DFT results

We ran TASK on a gallium vacancy near the interface of SiO2 with the two polar faces of GaN (d = 1.2 Å from interface 2 into GaN, (000-1) N-face of GaN abutting SiO2, NN: 4 N) (remark: one site in one model; includes a wider rearrangement of the stack; not converged with the cell's size; the same calculation in HSE06 missed its lab check) and found that its transition level above valence band of GaN (+3/+2) is 0.29 eV, its transition level above valence band of GaN (+2/+1) is 0.77 eV and its transition level above valence band of GaN (+1/0) is 1.33 eV.
We ran r²SCAN on interstitial H in the near-interface region of the Si3N4/GaN(1-100) system (distance 2.2 Å into GaN from interface 2, bonding: 1 N at q = +1, 3 Ga at q = -1) (remark: one site in one model; a metastable level in HSE06; its rebonding leaves an atom further out short of a bond; the defect moves or rebonds away from this site; the H stays a proton, with its electrons on the stack's own atoms; the same calculation in HSE06 missed its lab check) and found that its transition level above valence band of GaN (0/-1) is 2.15 eV.
When a Ga vacancy near the interface of pseudomorphic Al0.25Ga0.75N on GaN(0001) (6.2 Å into the GaN from interface 1, the Ga face, (0001), of GaN against Al0.25Ga0.75N, at a site bonded to 4 N) is calculated with TASK (remark: one site in one model; the defect moves or rebonds away from this site; the same calculation in HSE06 missed its lab check), the transition level above valence band of GaN (+3/0) is 0.05 eV.
We ran HISS on O vacancy close to the GaN(0001)/Al2SiO5 interface (d = 5.0 Å into a-Al2SiO5 from interface 1 (GaN Ga face (0001) / Al2SiO5), site bonded to 2×Al + 1×Si) (remark: one site in one model; a metastable level in HSE06; the same calculation in HSE06 missed its lab check) and found that its transition level above valence band of GaN (+1/0) is 2.45 eV.
When V_N + F near the HfO2/GaN(0001) interface (in the GaN, 1.5 Å away from interface 1 with HfO2, gallium face (0001)) is calculated with HISS (remark: one site in one model; includes a wider rearrangement of the stack; its depth differs with its charge; the same calculation in HSE06 missed its lab check), the transition level above valence band of GaN (+2/0) is 3.03 eV.
When Ca_Ga near the Al2O3/GaN(0001) interface (in the GaN, 3.3 Å away from interface 1 with Al2O3, gallium face (0001)) is calculated with r²SCAN (remark: one site in one model; a metastable level in HSE06; the same calculation in HSE06 missed its lab check), the transition level above valence band of GaN (0/-1) is 0.33 eV.
When V_Ga near the interface of pseudomorphic Al0.5Ga0.5N on GaN(0001) (d = 6.2 Å from interface 1 into GaN, (0001) Ga-face of GaN abutting Al0.5Ga0.5N, NN: 4 N) is calculated with HSE06 (remark: one site in one model; a metastable level; a broken-symmetry spin state; this method missed its lab check), the transition level above valence band of GaN (+1/0) is 0.70 eV, the transition level below conduction band of GaN (+1/0) is 2.51 eV, the transition level above valence band of Al0.5Ga0.5N (+1/0) is 1.17 eV and the transition level below conduction band of Al0.5Ga0.5N (+1/0) is 2.97 eV.